First-principles data

HfB2 (P6/mmm), interstitial Co diffusion; r²SCAN; Co magnetic moment in the lowest-energy configuration 0 μB; relaxation volume in the lowest-energy state 21.2 Å³; minimum Co-B distance in the ground state 1.92 Å
Mo3Al (Pm-3n), vacancy-assisted Co migration, substituting for Mo, as a complex with a vacant Mo site; PBEsol on r2SCAN geometries; Co magnetic moment in the lowest-energy configuration 0 μB
Ir (Fm-3m), foreign Co atom on the (111) crystal face, Co adatom attached to the close-packed B-type step (triangular microfacet) of unreconstructed vicinal (332), terrace width 12.5 Å, one Co per 8.1 Å of step; PBEsol; Co magnetic moment 1.8 μB